First-principles data

Q: What does PBEsol give for BaSrHfTiO6 in F-43m?
A: The lattice parameter a is 8.063 Å, the ρ_calc is 6.934 g/cm3 and the mean NN distance is 2.154 Å.

Task: estimate the MACE-MPA-0 (machine-learned potential) result for NaLiNb2O6 in R3 (-0.75% biaxial strain in the (11-20) plane).
Answer: energy difference ΔE with respect to the unstrained lattice 0.758 meV atom⁻¹ and average in-plane normal stress (+ tensile, − compressive) -1.381 GPa

Task: estimate the LDA result for ordered In₀.₅Ga₀.₅As₀.₅Sb₀.₅ in R3m.
Answer: V/N 27.4 Å^3/atom

Q: What does SCAN give for In3AlNSb3 in Pmm2 (-0.5% biaxial strain in the (001) plane)?
A: The average DOS within approximately ±0.2 eV of the Fermi level is 0.189 states/eV per atom.